Computed values

We ran PBEsol+DMFT on tetragonal CoCr8 in #139 and found that its largest lasting moment of a d shell in the paramagnet is 0.843 μB, its largest instantaneous moment of a d shell is 1.982 μB and its mass enhancement of the quasiparticles is 1.685.
We ran PBEsol+DMFT on Ge5MoRh4 in P4/mmm and found that its largest lasting moment of a d shell in the paramagnet is 0.133 μB, its largest instantaneous moment of a d shell is 1.752 μB and its mass enhancement of the quasiparticles is 1.102.
We ran PBEsol+DMFT on Mn2Co4SiGe in P4/mmm and found that its largest lasting moment of a d shell in the paramagnet is 3.400 μB and its largest instantaneous moment of a d shell is 3.578 μB.
When orthorhombic Fe3Ni5 in #65 is calculated with PBEsol+DMFT, the largest lasting moment of a d shell in the paramagnet is 2.320 μB and the largest instantaneous moment of a d shell is 2.622 μB.
When monoclinic ReSSe5Ti2 in #8 (at the lattice parameters of Mo2ReSSe5) is calculated with PBEsol+DMFT, the largest lasting moment of a d shell in the paramagnet is 0.152 μB, the largest instantaneous moment of a d shell is 1.543 μB and the mass enhancement of the quasiparticles is 1.075.
We ran PBEsol+DMFT on hexagonal AgGaTi in #194 and found that its largest lasting moment of a d shell in the paramagnet is 0.425 μB, its largest instantaneous moment of a d shell is 1.713 μB and its mass enhancement of the quasiparticles is 1.355.
When MnNi4 in I4/m is calculated with PBEsol+DMFT, the largest lasting moment of a d shell in the paramagnet is 3.347 μB and the largest instantaneous moment of a d shell is 3.547 μB.
We ran PBEsol+DMFT on cubic FeIr3 in #221 (ε_biax = +2.25% in the (111) plane) (remark: doubtful: differences from other cells or methods may come from unequal k-meshes, smearings or other settings) and found that its largest lasting moment of a d shell in the paramagnet is 1.161 μB, its largest instantaneous moment of a d shell is 2.174 μB and its mass enhancement of the quasiparticles is 1.613.
We ran PBEsol+DMFT on monoclinic AuCo2In3Ni4 in #6 and found that its largest lasting moment of a d shell in the paramagnet is 1.715 μB and its largest instantaneous moment of a d shell is 1.907 μB.
We ran PBEsol+DMFT on Ba2ScMoO6 in Fm-3m and found that its largest lasting moment of a d shell in the paramagnet is 0.583 μB, its largest instantaneous moment of a d shell is 1.642 μB and its mass enhancement of the quasiparticles is 1.560.
When cubic CoIn2Sn in #216 is calculated with PBEsol+DMFT, the largest lasting moment of a d shell in the paramagnet is 1.379 μB, the largest instantaneous moment of a d shell is 1.773 μB and the mass enhancement of the quasiparticles is 4.402.
We ran PBEsol+DMFT on CoPtAl2 in P21 (+1.5% uniaxial strain along [100], other dimensions held) and found that its largest lasting moment of a d shell in the paramagnet is 0.439 μB, its largest instantaneous moment of a d shell is 1.394 μB and its mass enhancement of the quasiparticles is 1.587.
We ran PBEsol+DMFT on trigonal Hf2Se10SnV2 in #164 and found that its largest lasting moment of a d shell in the paramagnet is 1.255 μB, its largest instantaneous moment of a d shell is 2.108 μB and its mass enhancement of the quasiparticles is 2.152.
When tetragonal In3MnNi2 in #123 is calculated with PBEsol+DMFT, the largest lasting moment of a d shell in the paramagnet is 3.183 μB and the largest instantaneous moment of a d shell is 3.392 μB.
When rhombohedral Cl6MnNa2Zn in #146 (at the lattice parameters of Na2CdMnCl6) is calculated with PBEsol+DMFT, the largest lasting moment of a d shell in the paramagnet is 4.867 μB and the largest instantaneous moment of a d shell is 4.880 μB.
When NaLuRhSb in F-43m is calculated with PBEsol+DMFT, the largest lasting moment of a d shell in the paramagnet is 0.000 μB and the largest instantaneous moment of a d shell is 1.129 μB.
We ran PBEsol+DMFT on Ti2ReIr2CoAl2 in P-4m2 and found that its largest lasting moment of a d shell in the paramagnet is 0.290 μB, its largest instantaneous moment of a d shell is 1.524 μB and its mass enhancement of the quasiparticles is 1.374.
We ran PBEsol+DMFT on trigonal CoH6NaRb2 in #164 (+3.6% shear deformation between [0001] and [1-100]) and found that its largest lasting moment of a d shell in the paramagnet is 0.023 μB and its largest instantaneous moment of a d shell is 1.180 μB.
We ran PBEsol+DMFT on tetragonal Au2Ta5V in #115 and found that its largest lasting moment of a d shell in the paramagnet is 1.131 μB, its largest instantaneous moment of a d shell is 2.130 μB and its mass enhancement of the quasiparticles is 1.446.
When trigonal F6InMnV in #149 is calculated with PBEsol+DMFT, the largest lasting moment of a d shell in the paramagnet is 4.912 μB and the largest instantaneous moment of a d shell is 4.921 μB.
We ran PBEsol+DMFT on monoclinic Au4V in #12 and found that its largest lasting moment of a d shell in the paramagnet is 2.773 μB and its largest instantaneous moment of a d shell is 3.094 μB.
When hexagonal GeRu2 in #194 (at the lattice parameters of Co2Ge) is calculated with PBEsol+DMFT, the largest lasting moment of a d shell in the paramagnet is 0.231 μB, the largest instantaneous moment of a d shell is 1.494 μB and the mass enhancement of the quasiparticles is 1.227.
When cubic NiW7 in #229 is calculated with PBEsol+DMFT, the largest lasting moment of a d shell in the paramagnet is 0.099 μB, the largest instantaneous moment of a d shell is 1.053 μB and the mass enhancement of the quasiparticles is 1.068.
When trigonal As2Co2Ti in #164 ([1-100] axis strained uniaxially by +1%) is calculated with PBEsol+DMFT, the largest lasting moment of a d shell in the paramagnet is 0.185 μB, the largest instantaneous moment of a d shell is 1.619 μB and the mass enhancement of the quasiparticles is 1.346.